Simulation summary

HSE06 ΔSCF on r2SCAN+rVV10 geometries gives a Si atom (in C3H9Si; bonded to 3 C, and to O of the surface) of reacted SiMe3Cl (split into C3H9Si (on O) and Cl (on In)) on InGaZnO<sub>4</sub> (amorphous, 6.9 surface OH per nm²) (coverage 0.86 per nm²) (remark: its lab check passed, but had no case like this; one small patch, and a learned potential made the glass; the surface is metastable, as it has a lower form; other products may be lower) a Si 2p3/2 BE (vs. E<sub>vac</sub> of the adsorbate-free surface, one-point calibration to experiment) of 106.21 eV. RPBE ΔSCF on r2SCAN+rVV10 geometries predicts that a surface Si atom (bonded to 4 Ni and Si, and to C of the adsorbate; level with the adsorbate-free surface's top heavy atom) beside intact adsorbed CF3COOH on bare NiSi(010), in the setting Pnma, whose b is the shortest axis (coverage 0.89 per nm²) (remark: its lab check passed, but had no case like this; the thin slab distorts; the surface is metastable, as it has a lower form; at best metastable, as a reacted form is lower) has a Si 2p3/2 binding energy (referenced to the Fermi level, calibrated to one measured line) of 99.40 eV and a silicon 2p3/2 core-electron binding energy shift (ΔCEBE) from the same level in the substrate of -0.28 eV. RPBE ΔSCF on r2SCAN+rVV10 geometries gives a Si atom (in C2H6Si; bonded to 2 C, and to 2 Ru of the surface) of reacted SiMe2Cl2 (split into C2H6Si (on Ru) and 2 × Cl (on Al and Ru)) on bare RuAl (110) substrate (coverage 1.00 per nm²) (remark: its lab check passed, but had no case like this; other products may be lower) a Si 2p3/2 binding energy (referenced to the Fermi level, calibrated to one measured line) of 99.24 eV. PBEsol ΔSCF on r2SCAN+rVV10 geometries predicts that a Si atom (in Cl2Si; bonded to 2 Cl, and to Co and Si of the surface) of reacted SiHCl3 (split into Cl2Si (on Co and Si), H (on Si) and Cl (on Co and Si)) on clean CoSi<sub>2</sub>(111) surface with Si–Co–Si trilayer termination (coverage 0.91 per nm²) (remark: its lab check passed, but had no case like this; other products may be lower) has a Si 2p3/2 binding energy (referenced to the Fermi level, calibrated to one measured line) of 101.24 eV and a silicon 2p3/2 core-electron binding energy shift (ΔCEBE) from the same level in the substrate of 1.66 eV. HSE06 ΔSCF on r2SCAN+rVV10 geometries gives a Si atom (in C5H16NSi, which has no bond to the surface; bonded to 3 C and N) of reacted SiMe3(NMe2) (turned into C5H16NSi (with H from the slab, with no bond to the surface)) on hydroxylated anatase TiO<sub>2</sub>(001) surface (4.7 terminal OH/nm²) (coverage 0.78 per nm²) (remark: its lab check passed, but had no case like this; the real surface's full reconstruction is left out; other products may be lower) a Si 2p3/2 BE (vs. E<sub>vac</sub> of the adsorbate-free surface, one-point calibration to experiment) of 107.42 eV. HSE06 ΔSCF on r2SCAN+rVV10 geometries gives a surface Si atom (bonded to 3 Si, and to C of the adsorbate; 0.5 Å below the adsorbate-free surface's top heavy atom) beside reacted Mo(CO)6 (split into C5MoO5 (on Si) and CO (on Si)) on clean Si(100)-p(2×2) surface with asymmetric dimers (coverage 0.85 per nm²) (remark: its lab check passed, but had no case like this; other products may be lower) a Si 2p3/2 BE (vs. E<sub>vac</sub> of the adsorbate-free surface, one-point calibration to experiment) of 105.35 eV and a silicon 2p3/2 core-electron binding energy shift (ΔCEBE) from the same level in the substrate of 1.06 eV. r2SCAN ΔSCF on r2SCAN+rVV10 geometries predicts that a Si atom (in Cl2HSi; bonded to H and 2 Cl, and to Si of the surface) of reacted SiHCl3 (split into Cl2HSi (on Si and Ti) and Cl (on Ti)) on pristine (001) facet of C54-type TiSi<sub>2</sub> (coverage 0.64 per nm²) (remark: its lab check passed, but had no case like this; the thin slab distorts; the surface is metastable, as it has a lower form; other products may be lower) has a Si 2p3/2 binding energy (referenced to the Fermi level, calibrated to one measured line) of 101.69 eV, a silicon 2p3/2 core-electron binding energy shift (ΔCEBE) from the same level in the substrate of 2.72 eV, an initial-state term of ΔE<sub>B</sub>(Si 2p3/2) relative to the substrate line of 2.02 eV and a Si 2p3/2 XPS shift due to final-state effects, measured from the substrate's own peak of 0.70 eV. HSE06 ΔSCF on r2SCAN+rVV10 geometries gives a Si atom (bonded to 3 H and N) of intact adsorbed SiH3(NiPr2) on bare alpha-Al<sub>2</sub>O<sub>3</sub> (0001) (coverage 0.73 per nm²) (remark: its lab check passed, but had no case like this; at best metastable, as a reacted form is lower) a Si 2p3/2 BE (vs. E<sub>vac</sub> of the adsorbate-free surface, one-point calibration to experiment) of 106.43 eV. HSE06 ΔSCF on r2SCAN+rVV10 geometries gives a Si atom (in C6H18N3Si; bonded to 3 N, and to O of the surface) of the adsorbed product of the step O-H* + SiH(NMe2)3 → O-Si(NMe2)3* + H2 on α-cristobalite SiO<sub>2</sub>(101) with 4.9 Q³ silanols/nm² (coverage 0.61 per nm²) (remark: its lab check passed, but had no case like this; the product may have lower forms) a Si 2p3/2 BE (vs. E<sub>vac</sub> of the adsorbate-free surface, one-point calibration to experiment) of 107.09 eV and a silicon 2p3/2 core-electron binding energy shift (ΔCEBE) from the same level in the substrate of -1.60 eV. HSE06 ΔSCF on r2SCAN+rVV10 geometries gives a Si atom (in C3H9Si; bonded to 3 C, and to Ge of the surface) of reacted SiMe3Cl (split into C3H9Si (on Ge) and Cl (on Si)) on bare Si0.5Ge0.5(100), with buckled dimers (p(2×2)) (coverage 0.82 per nm²) (remark: its lab check passed, but had no case like this; one random arrangement of the alloy; other products may be lower) a Si 2p3/2 BE (vs. E<sub>vac</sub> of the adsorbate-free surface, one-point calibration to experiment) of 104.77 eV and a silicon 2p3/2 core-electron binding energy shift (ΔCEBE) from the same level in the substrate of 0.54 eV. RPBE ΔSCF on r2SCAN+rVV10 geometries gives a Si atom (in Cl2Si; bonded to 2 Cl, and to O and Ir of the surface) of reacted SiHCl3 (split into Cl2Si (on Ir and O), H (on O) and Cl (on Ir)) on Ir(111), with a quarter layer of O in fcc hollows (2×2) (coverage 0.98 per nm²) (remark: its lab check passed, but had no case like this; other products may be lower) a Si 2p3/2 binding energy (referenced to the Fermi level, calibrated to one measured line) of 101.34 eV. r2SCAN ΔSCF on r2SCAN+rVV10 geometries predicts that a Si atom (bonded to O and 3 C) of gaseous hydroxytrimethylsilane (SiMe3(OH)) (isolated molecule) has a binding energy E<sub>b</sub> of the silicon 2p3/2 level with respect to the vacuum level on a scale anchored to one measured peak of 106.47 eV, a ΔBE(Si 2p3/2) vs. gas-phase SiH<sub>4</sub> (reference Si bonded to 4 H) of -0.63 eV, an initial-state part of BE(Si 2p3/2) − BE(2p3/2 of Si bonded to 4 H in SiH<sub>4</sub> gas) of -0.29 eV and a final-state effect on the Si 2p3/2 core-electron binding energy shift from Si bonded to 4 H in gaseous SiH<sub>4</sub> of -0.34 eV. r2SCAN ΔSCF on r2SCAN+rVV10 geometries gives a surface Si atom (bonded to 3 N, and to C of the adsorbate; 1.2 Å below the adsorbate-free surface's top heavy atom) beside reacted AlMe2(OiPr) (split into C4H10AlFO (with F from the slab, on F) and CH3 (on Si)) on β-Si3N4(0001) with 6.0 F and 6.0 NH per nm² (coverage 0.67 per nm²) (remark: its lab check passed, but had no case like this; other products may be lower) a Si 2p3/2 BE (vs. E<sub>vac</sub> of the adsorbate-free surface, one-point calibration to experiment) of 106.47 eV, a silicon 2p3/2 core-electron binding energy shift (ΔCEBE) from the same level in the substrate of -0.32 eV, an initial-state term of ΔE<sub>B</sub>(Si 2p3/2) relative to the substrate line of -0.51 eV and a Si 2p3/2 XPS shift due to final-state effects, measured from the substrate's own peak of 0.19 eV. PBEsol ΔSCF on r2SCAN+rVV10 geometries gives a Si atom (in ClH2Si; bonded to 2 H and Cl, and to 3 Cu of the surface) of reacted SiH3Cl (split into ClH2Si (on Cu) and H (on Cu)) on bare Cu(111) slab (coverage 1.14 per nm²) (remark: its lab check passed, but had no case like this; other products may be lower) a Si 2p3/2 binding energy (referenced to the Fermi level, calibrated to one measured line) of 100.29 eV. HSE06 ΔSCF on r2SCAN+rVV10 geometries predicts that a Si atom (in ClH2Si; bonded to 2 H and Cl, and to 2 N of the surface) of the adsorbed product of the step N-H* + SiH2Cl2 → N-SiH2Cl* + HCl on AlN (10-10) face with all top aluminum sites singly occupied by NH<sub>2</sub> and all top nitrogen sites singly occupied by hydrogen (coverage 1.08 per nm²) (remark: its lab check passed, but had no case like this; the product may have lower forms) has a Si 2p3/2 BE (vs. E<sub>vac</sub> of the adsorbate-free surface, one-point calibration to experiment) of 105.19 eV. RPBE ΔSCF on r2SCAN+rVV10 geometries predicts that a Si atom (bonded to 4 Cl) of intact adsorbed SiCl4 on bare Mo(110) slab (coverage 0.89 per nm²) (remark: its lab check passed, but had no case like this; at best metastable, as a reacted form is lower) has a Si 2p3/2 binding energy (referenced to the Fermi level, calibrated to one measured line) of 102.98 eV. r2SCAN ΔSCF on r2SCAN+rVV10 geometries gives a Si atom (in C2H6Si; bonded to 2 C, and to 3 Rh of the surface) of reacted SiMe3Cl (split into C2H6Si (on Rh), CH3 (on Rh) and Cl (on Rh)) on bare Rh(111) slab (coverage 1.01 per nm²) (remark: its lab check passed, but had no case like this; other products may be lower) a Si 2p3/2 binding energy (referenced to the Fermi level, calibrated to one measured line) of 99.23 eV. RPBE ΔSCF on r2SCAN+rVV10 geometries predicts that a Si atom (bonded to O and 3 C) of intact adsorbed SiMe3(OMe) on bare TiN (100) substrate (coverage 0.86 per nm²) (remark: its lab check passed, but had no case like this; the hole is probably overscreened in this small cell) has a Si 2p3/2 binding energy (referenced to the Fermi level, calibrated to one measured line) of 102.70 eV. r2SCAN ΔSCF on r2SCAN+rVV10 geometries gives a Si atom (in C3H9Si; bonded to 3 C, and to O of the surface) of the adsorbed product of the step O-H* + SiMe3(NMe2) → O-SiMe3* + HNMe2 on hydroxylated rutile SnO2(110), with 4.7 terminal OH and 4.7 bridging OH per nm² (coverage 0.78 per nm²) (remark: its lab check passed, but had no case like this; the product may have lower forms) a Si 2p3/2 BE (vs. E<sub>vac</sub> of the adsorbate-free surface, one-point calibration to experiment) of 105.49 eV.